Computed values

| Formula | Symmetry | Functional | Result |
|---|---|---|---|
| ScHfNiIr | F4̄3m, No. 216 | r2SCAN | NN Hf–Ni separation 2.78 Å; NN Sc–Ir separation 2.78 Å; NN Sc–Ni separation 2.78 Å |
| Fr2CrAs2 | Ibam | r2SCAN+rVV10 | NN Cr–As separation 2.42 Å; NN Fr–As separation 3.70 Å |
| GaSe₂ | P1̄, No. 2 | r2SCAN+rVV10 | NN Ga–Se separation 2.34 Å |
| Bi2MgMnS4Cl2 | C2/m | r2SCAN | NN Mn–S separation 2.50 Å; NN Mg–Cl separation 2.57 Å; NN Mg–S separation 2.57 Å; NN Bi–S separation 2.61 Å |
| Nb₄ZnGaC₂ | P6̄m2, No. 187 | r2SCAN | NN Nb–C separation 2.17 Å; NN Nb–Ga separation 2.83 Å; NN Nb–Zn separation 2.85 Å |
| Sr₂SmCu₂GaO₇ | Ima2, No. 46 | r2SCAN+U | NN Ga–O separation 1.83 Å; NN Cu–O separation 1.94 Å; NN Sm–O separation 2.42 Å; NN Sr–O separation 2.46 Å |
| Sc₈As₃NS₃ | R3̄m, No. 166 | r2SCAN | NN Sc–N separation 2.31 Å; NN Sc–S separation 2.62 Å; NN Sc–As separation 2.63 Å |
| NiAl₂Si₂ | Immm, No. 71 | r2SCAN | NN Ni–Si separation 2.28 Å; NN Ni–Al separation 2.45 Å |
| HoO(NO₃) | Pcca, No. 54 | r2SCAN+rVV10 | NN N–O separation 1.19 Å; NN Ho–O separation 2.18 Å |
| AlCr₂Se₄ | Fd3̄m, No. 227 | r2SCAN | NN Al–Se separation 2.43 Å; NN Cr–Se separation 2.58 Å |
| ZrNb3 | Immm | r2SCAN | shortest Nb–Nb distance 2.78 Å; NN Zr–Nb separation 2.96 Å |
| CaPuO2(SeO3)2 | P-1 | r2SCAN+U | NN Se–O separation 1.67 Å; NN Pu–O separation 1.74 Å; NN Ca–O separation 2.33 Å |
| Rb₂AgBr₂Cl₂ | Pmm2, No. 25 | r2SCAN+rVV10 | NN Ag–Cl separation 2.46 Å; NN Ag–Br separation 2.56 Å; NN Rb–Cl separation 3.33 Å |
| ScPtSi₃ | P2/m, No. 10 | r2SCAN | NN Pt–Si separation 2.32 Å; shortest Si–Si distance 2.34 Å; NN Sc–Si separation 2.95 Å |
| VMn₆Al₅ | Immm, No. 71 | r2SCAN | NN Mn–Al separation 2.60 Å; NN V–Mn separation 2.62 Å |
| Y₄CuS₃ | Cmmm, No. 65 | r2SCAN | NN Y–Cu separation 2.76 Å; NN Y–S separation 2.78 Å |
| CsCuBrF₂ | Cmcm, No. 63 | r2SCAN | NN Cu–F separation 1.81 Å; NN Cu–Br separation 2.82 Å; NN Cs–F separation 2.97 Å |
| FeNi₂ | C2/m, No. 12 | r2SCAN | NN Fe–Ni separation 2.44 Å; shortest Ni–Ni distance 2.49 Å |
| Sr₆Bi₃P | P2₁/c, No. 14 | r2SCAN+rVV10 | NN Sr–P separation 2.98 Å; NN Sr–Bi separation 3.24 Å |
| Sc₄PdAu₃ | Pmmm, No. 47 | r2SCAN | NN Sc–Pd separation 2.87 Å; NN Sc–Au separation 2.89 Å |
| FeCo₂Ge₄ | C2/m, No. 12 | r2SCAN | NN Co–Ge separation 2.26 Å; NN Fe–Ge separation 2.33 Å |
| LiAgGa₂Te₄ | I4̄, No. 82 | r2SCAN+rVV10 | NN Ga–Te separation 2.62 Å; NN Li–Te separation 2.72 Å; NN Ag–Te separation 2.78 Å |
| HfCo₄Zn₈ | I4/mmm, No. 139 | r2SCAN | shortest Co–Co distance 2.43 Å; NN Co–Zn separation 2.46 Å; NN Hf–Zn separation 2.87 Å |
| Rb₃KU₂Se₆ | C2/m, No. 12 | r2SCAN+rVV10 | NN U–Se separation 2.68 Å; NN K–Se separation 3.21 Å; NN Rb–Se separation 3.30 Å |